## Zr$_2$Pt$_3$Se$_{10}$ (C2/m), freestanding sheet, 2 layers
HSEsol+SOC results
electron affinity χ: 4.58 eV

## Ca2Zn2SiGe (P-6m2), (11-20) surface, 8.4 Å film
DFT-HSE06 results
electron affinity χ: 3.11 eV

## ZrPt4S5Se5 (Cm), sheet, 2 layers
rVV10 results
remark: doubtful
electron affinity χ: 5.21 eV

## Mo$_2$SSe$_2$Te, neutral Se vacancy (site 1 of 2) in a sheet, 36-atom cell
DFT-HSE06 results
remark: doubtful
electron affinity χ: 3.73 eV

## LiCaBi (100) (Pnma), 7.7 Å film
DFT-HSE06 results
electron affinity χ: 2.90 eV

## Ga4BP4Sb, (11-20) film, about 8 Å thick (on the ordered crystal's own axes), with As for the outermost P
WC results
electron affinity χ: 4.19 eV

## KAsF$_6$ (11$\bar{2}$0) (R$\bar{3}$m), 7.5 Å film
DFT-r2SCAN results
electron affinity χ: 3.37 eV

## HfSnGe$_2$O$_8$ (010) (Cmmm), 9.9 Å film
DFT (LDA) results
electron affinity χ: 5.81 eV

## 3R-ScAgO$_2$ (11$\bar{2}$0), 4.8 Å film
DFT-r2SCAN results
electron affinity χ: 2.28 eV

## NaLi2AgI4 (I-42m), (100) surface, 6.6 Å film
DFT-PBEsol results
electron affinity χ: 3.20 eV

## beta-NaBH$_4$ (110) (P4$_2$/nmc), 9.0 Å film
DFT-HSE06 results
electron affinity χ: 0.70 eV

## AgCuAl$_2$Se$_4$ (100) (I$\bar{4}$2m), 5.6 Å film
MS0 results
electron affinity χ: 4.64 eV